Computed values

- Al2GdSi2 (space group P-3m1, No. 164), Ca atom occupying a Gd lattice site, 1/6 substitution: MACE-MPA-0 (machine-learned potential) energy of substitution 0.56 eV
- Br6CaRb4 (space group R-3c, No. 167), neutral vacant Ca site, cell size N_atoms = 44: vdW-DF2 calculated largest Eg near the Fermi energy 3.792 eV, calculated HOMO-LUMO gap 0.000 eV
- Rh2SrZn, (11-20) slab, ~11 Å thick, indexed on the ordered crystal's axes, outermost Rh replaced by Ru: HSE calculated Eg 0.00 eV
- Ge3Si2Sn (space group Pmm2, No. 25), Al atom occupying a Sn lattice site (site 2 of 2), 1/8 substitution: r²SCAN energy of substitution -0.05 eV